Calculated properties

According to PBE, a sheet of CoCrS2Br2 (-0.5% biaxial strain in its plane) (remark: doubtful) has a density of states within about 0.2 eV of the Fermi energy of 0.199 states/eV per atom and a near-EF spin polarization of 43.57 %.

At the r2SCAN level, a 2D sheet of CrOCl (chromium(III) oxychloride) shows a theoretical energy band gap of 1.64 eV.

According to PBE+D3(BJ), NbW2MoS8 [Pmm2] (-1% biaxial strain in the (010) plane) has a density of states within about 0.4 eV of the Fermi energy of 0.233 states/eV per atom, an energy relative to the unstrained structure of 3.242 meV atom⁻¹ and a mean in-plane stress (negative in compression) of -2.870 GPa.

According to PET-MAD-S 1.6 (machine-learned potential), Sc3Ga3AlN7 [Cm] has a K0 of 218 GPa.